Computed values

TiSn3SSe7 in P3m1, No. 156; HSE06+D3; theoretical smallest direct gap: 0.965 eV
AuPd2InSn4 in P-3m1; PBEsol (remark: without LO-TO splitting); top optical phonon: 192 cm-1
MgZn3SeTe3 in R3m, No. 160; PBEsol; theoretical band gap: 1.32 eV
palladium monotelluride in F-43m, No. 216; r2SCAN; energy of formation: -0.17 eV/atom; vs experiment: PdTe (P63/mmc): formation enthalpy -39 kJ/mol (298 K)
Sc3TiN2 in P63/mmc, No. 194, under 6 GPa; vdW-DF2; density of states within about 0.4 eV of the Fermi level: 0.740 states/eV per atom
InAl3Te4 in P63mc; TASK; onset of strong absorption (10 per μm): 3.373 eV; reflectance at 589 nm: 21.40 %; refractive index at 589 nm: 2.721; extinction coefficient at 589 nm: 0.000; refractive index at 193 nm: 1.873; extinction coefficient at 193 nm: 2.362
WAu4 in I4/m, No. 87, -1% [100] uniaxial strain; r2SCAN (remark: doubtful: the average over energy may be far from the value at the Fermi level itself, and can even change the other way); density of states within about 0.2 eV of the Fermi level: 0.894 states/eV per atom
Mg4Ge4Te3SSe4 in P1, No. 1; PET-OMat-S (machine-learned potential) (remark: without LO-TO splitting); top optical phonon: 269 cm-1
KAlTe2 in P42/m, No. 84, under biaxial strain of -1.5% in the (001) plane; HSE06; mean electron mass: 0.69 m_e
InAl3As3Bi in Amm2; AK13; mean electron mass: 0.14 m_e
MoPd8 in I4/mmm, No. 139, under biaxial strain of +1.5% in the (001) plane; GFN1-xTB (tight binding); energy relative to the unstrained cell: 2.662 meV/atom; mean in-plane stress, positive in tension: 1.556 GPa
In3Al3As2Sb4 in P3m1; PBEsol; bulk modulus: 52 GPa
C7H8Te in P21; r²SCAN+rVV10; mean electron mass: 1.56 m_e
Fe5Pt4Ni in Pmmm, No. 47; r²SCAN+rVV10; density of states within about 0.2 eV of the Fermi level: 0.590 states/eV per atom; spin polarisation near the Fermi level: -54.89 %; largest spin moment on one atom: 3.282 μB; orbital moment of the most magnetic element: 0.065 μB
Lu3CuGeS7 in P63, No. 173; PBEsol; volume: 18.9 Å³/atom
CuSbAs2 in I-42d, No. 122, under biaxial strain of -1.5% in the (001) plane; r2SCAN; volume: 23.9 Å³/atom